DFT results

Calculations on a neutral Zn antisite on the Au site in Pd4AuZn5 [P4/mmm, No. 123] (40-atom supercell, elemental reference states) with PBEsol yield an E_f of 0.30 eV.

Calculations on BaMn2PAs [I4mm, No. 107] with MACE-MPA-0 (machine-learned potential) yield a c44 of 51.85 GPa, an isotropic Poisson ratio (VRH) of 0.261, a polycrystalline longitudinal sound velocity of 4.837 km/s, a S-wave velocity of the polycrystalline material of 2.752 km/s and a Debye characteristic temperature from elastic data of 338.4 K.

Calculations on RbK5As2 (11-20) [P3m1, No. 156] (8.7 Å slab) with HSE06 yield a calculated minimum direct energy gap of 0.204 eV.

With r2SCAN, we obtain for Co substituting for Pt in NbPtSi [Pnma] (25% Co) a lattice constant a of 6.415 Å, a b-axis length of 3.759 Å, a length of lattice vector c of 7.304 Å, an average distance from the impurity site to the 4 nearest atoms of 2.341 Å and a volume change per atom of -3.369 %.

Calculations on a Bi-on-Se substitution in CuGePSe [R3m, No. 160] (1 of 13 replaced) with r2SCAN+SOC yield a near-Fermi-level density of states (DOS, window half-width ≈ 0.4 eV) of 0.202 states/eV per atom.

Calculations on DyAgCu3Au [Cm, No. 8] with r2SCAN yield a calculated band gap Eg of 0.00 eV.

Calculations on MnRh2Al (110) [Fm-3m, No. 225] (4.2 Å slab) with HISS yield a magnetization M of 1.31 μ_B/atom.

Calculations on a N-on-O substitution (site 1 of 3) in Sr3V2O5H2 [Immm, No. 71] (10% N-doped) with HSE06 (remark: not the ground state) yield a net μ_spin per cell of 7 Bohr magnetons and a highest spin moment of any atom of 1.483 Bohr magnetons.

With r2SCAN, we obtain for TaNbMnB4 [Imm2, No. 44] a magnetization M of 0.36 μ_B/atom.

With LDA, we obtain for YTiIr2Al [I-4m2, No. 119] (remark: doubtful: it includes the strain energy of another functional's geometry) a ΔHf of -0.85 eV/atom.

Calculations on In3PAsSb [Pm] with r2SCAN yield a lattice constant a of 7.595 Å, a b-axis length of 4.371 Å, a length of lattice vector c of 10.72 Å and a lattice parameter β (conventional cell) of 90.06 °.

With r2SCAN, we obtain for a (100)-oriented slab of CeCu2Si2 (thickness ≈ 8 Å, Y substituted for the outermost Ce) a near-Fermi-level density of states (DOS, window half-width ≈ 0.2 eV) of 0.736 states/eV per atom.

Calculations on FeCoNi2 [P-3m1] with PBEsol yield a near-Fermi-level density of states (DOS, window half-width ≈ 0.2 eV) of 1.053 states/eV per atom, a mean magnitude of the group velocity on the Fermi surface of 2.918 10⁵ m/s, a spin polarisation in the vicinity of the Fermi level of -61.24 %, a G_VRH of 92.47 GPa, a Young's modulus E in the Hill approximation of 242.7 GPa and a c11 of 340.6 GPa.

With r2SCAN, we obtain for CoAsS [Pmn2_1, No. 31] (remark: doubtful: the gap is so narrow that the bands may be crossed or inverted) a calculated band gap Eg of 0.08 eV. Measurements on CoAsS (cobaltite, Pca21) find a band gap of 0.6 eV (298 K).

Calculations on SrTl3 (111) [Pm-3m, No. 221] (8.4 Å slab) with vdW-DF3-opt1 (remark: doubtful: it includes the strain energy of another functional's geometry) yield a surface energy of 0.57 J/m2.

Calculations on a neutral Se-on-Ag antisite in AgZnGaSe3 [Cm] (36-atom cell) with PBEsol yield a near-Fermi-level density of states (DOS, window half-width ≈ 0.4 eV) of 0.099 states/eV per atom.

With PBEsol+DMFT, we obtain for 4H-NbSe2 [P-6m2] a largest long-lived d-shell local moment in the paramagnetic state of 0.281 Bohr magnetons and a highest instantaneous on-site magnetic moment of the d electrons of 1.714 Bohr magnetons.

With PBEsol+DMFT, we obtain for corundum V2O3 [R-3c] a largest long-lived d-shell local moment in the paramagnetic state of 1.084 Bohr magnetons and a highest instantaneous on-site magnetic moment of the d electrons of 1.886 Bohr magnetons.

With OFR2, we obtain for an As-on-Co substitution in TaCo2Al [Fm-3m, No. 225] (1 of 16 replaced) (remark: doubtful: it includes the strain energy of another functional's geometry) a substitution energy of 2.50 eV.

With r2SCAN+SOC, we obtain for a Ru-on-Nb substitution (5-fold site) in Ba2Nb5O9 [P4/mmm, No. 123] (1 of 10 replaced) (remark: doubtful: it includes the strain energy of another functional's geometry) a substitution energy of 3.03 eV.

With PBEsol, we obtain for WPd4 (10-11) [R-3m, No. 166] (9.5 Å slab) a surface energy of 2.17 J/m2.

With PBEsol, we obtain for a Se-on-Ge substitution in argutite (GeO2) (25% Se-doped) a calculated widest gap in the density of states around EF of 1.362 eV and a calculated E_LUMO − E_HOMO of 1.362 eV. In the lab, undoped GeO2 (rutile, P42/mnm) shows a band gap of 4.68 eV.

Calculations on CaBiO3 [P2_1/c, No. 14] with HSE06 yield a ΔHf of -1.79 eV/atom.

Calculations on Hf2AlB6 [P6/mmm, No. 191] with r2SCAN+SOC yield a near-Fermi-level density of states (DOS, window half-width ≈ 0.2 eV) of 0.135 states/eV per atom.